Computed values

LAK with a full core hole on r2SCAN geometries run on amorphous InGaZnO₄ quenched at 270 K/ps, O atom (neighbours Ga at 1.84 Å (which has 4 O), Ga at 1.92 Å (4 O), In at 2.24 Å (5 O), In at 2.46 Å (6 O); 3.13 Å from the defect) at an O vacancy (charge +2; the missing O was bonded to 1 In, 1 Ga and 1 Zn; nearest metals Zn at 1.7 Å, In at 2.1 Å, Ga at 2.9 Å, Zn at 3.2 Å and Zn at 3.5 Å), broadening = 1 eV, energy calibrated to expt. ZnO peak (remark: not checked against measurements; a learned potential made the glass; includes a lasting rearrangement of the glass) finished: X-ray absorption cross-section σ at O K-edge peak 1 of 4 = 1.11 Mb, O K-edge XANES peak height (absolute cross section, 2nd of 4 peaks) = 0.77 Mb, O K-edge XANES peak cross-section (peak 3 of 4) = 0.52 Mb, O K-edge NEXAFS peak height (absolute cross section, 4th of 4 peaks) = 0.41 Mb